Calculated properties

Task: estimate the RPBE//rev-vdW-DF2 result for the reaction Ru(acac)3* + O* → Ru(acac)2* + CH3C(O)2CHC(CH3)O* on Ru(10-15) (acac: acetylacetonate) (remark: the saddle is only one stage's, and another may be higher; the barrier may be far too high, as the path may not begin at the reactant's lowest pose; DFT didn't follow the whole path).
Answer: activation barrier from reactants adsorbed at infinite separation 2.39 eV